The etch step (*N)(*O)2Si(OH) + H2O(g) → (*O)2Si(OH)2 + *NH (H2O breaking the Si-N back bond, with a neighbouring group of the surface as the proton's relay) on NH₂/OH/NH-terminated a-Si₂N₂O (1.7, 3.4 and 3.4 groups/nm², respectively) (reaction site: Si, initial bonds to O: 1.62, 1.63 and 1.63 Å, to N: 1.71 Å, bond broken: 1.71 Å, cell area: 1.18 nm²) was studied in r²SCAN+rVV10 (remark: one patch of a glass that a learned potential made; one site of one small amorphous model; the surface is metastable, as it has a lower form), where its E_HOMO − E_vac of the slab before reaction equals -5.75 eV and its energy of the lowest unoccupied state of the initial slab, referenced to vacuum equals -1.30 eV.

Within r²SCAN+rVV10, the reaction O-H* + SiCl4 + pyridine → O-SiCl3* + pyridine·HCl (first ligand exchange) on SiO₂(101) (α-cristobalite, 4.9 single silanols/nm²) (simulation cell of area 1.63 nm²) is found to have an E_HOMO − E_vac of the slab before the reaction step of -8.31 eV, an E_LUMO of the slab vs. vacuum (before the step) of -1.59 eV, a slab HOMO energy vs. vacuum after reaction (any gas-phase product removed) of -8.10 eV and a slab LUMO energy relative to vacuum after the reaction step (any gaseous product removed) of -1.59 eV.

The etch step F2(g) → F (on a further Ge and a further Ge) + F (on the site's neighbour Ge), with the surface's Ge-Ge parted (the first reaction of F2 near the Ge-Ge back bond of (*Ge)2(*GeH)GeF) on (100) germanium with a 2×1 dimer reconstruction and every dimer atom singly H-terminated (in-plane cell area of 1.28 nm²) was studied in r²SCAN+rVV10 (remark: its k-points omit Γ, so the gap may be too wide), where its E_HOMO − E_vac of the slab before reaction equals -5.22 eV and its energy of the lowest unoccupied state of the initial slab, referenced to vacuum equals -3.83 eV.

Within r²SCAN+rVV10, the reaction AlMe2* → AlMe* + Me* (further dissociation; following AlMe3 → AlMe2* + Me*; the grafted Al is bonded to two O of the surface) on bare monoclinic HfO2(-111) (1.31 nm² cell) is found to have an E_HOMO − E_vac of the slab before the reaction step of -6.02 eV, an E_LUMO of the slab vs. vacuum (before the step) of -2.81 eV and a change in outward dipole moment per cell from the initial surface to the transition state of 0.42 e Å.

Within r²SCAN+rVV10, the etch step H2O2(g) → H2O (near the surface, with no covalent bond to it) + O (on a further Ge and a further Si), with the surface's Ge-Si parted (the first reaction of H2O2 near the Si-Ge dimer bond of (*GeH)(*Si)2SiH) on Si0.5Ge0.5(100)-(2×1), with one H on each dimer atom (near the site: one Ge that starts bonded to H at 1.54, Si at 2.40, Si at 2.46 and Ge at 2.44 Å, 1.22 nm² cell) (remark: its k-points omit Γ, so the gap may be too wide; one random arrangement of the alloy) is found to have an E_HOMO − E_vac of the slab before reaction of -5.06 eV and an energy of the lowest unoccupied state of the initial slab, referenced to vacuum of -3.38 eV.

Within r²SCAN+rVV10, the etch step (*N)SiF3 + H(g) → *NH + SiF3(g) (H• breaking the last Si-N back bond, from the N side; once the site has reacted with 2 HF) on β-Si3N4(0001) with 6.0 F and 6.0 NH per nm² (1.50 nm² cell) (remark: one edge is a state of the slab's back) is found to have an E_HOMO − E_vac of the slab before reaction of -6.37 eV, an energy of the lowest unoccupied state of the initial slab, referenced to vacuum of -1.75 eV, a slab HOMO energy vs. vacuum after reaction, with any gas-phase product removed of -6.07 eV and a lowest unoccupied energy level of the slab relative to vacuum after the reaction step and removal of any gaseous product of -1.46 eV.

Within r²SCAN+rVV10, the etch step *Al + *NH + HF(g) + H2O(g) → *Al-F + *NH-H + H2O(g) (HF splitting its H-F bond over Al and NH, with H2O as the proton's relay) on NH₂/H-terminated AlN(101̄0) (one NH₂ per surface Al, one H per surface N) (in-plane cell area of 0.93 nm²) is found to have an E_HOMO − E_vac of the slab before reaction of -5.28 eV and an energy of the lowest unoccupied state of the initial slab, referenced to vacuum of -1.14 eV.